Task: estimate the vdW-DF3-opt1 result for Zr2In(11-20) (space group P63/mmc, no. 194) (10.0 Å film).
Answer: surface energy per unit area 1.7 J m⁻²

Task: estimate the r2SCAN+D3(BJ)-ATM+SOC result for Sr2TeH2(100) (space group I4/mmm, no. 139) (12.3 Å film) (remark: doubtful: it includes the strain energy of another functional's geometry).
Answer: surface energy per unit area 1.0 J m⁻²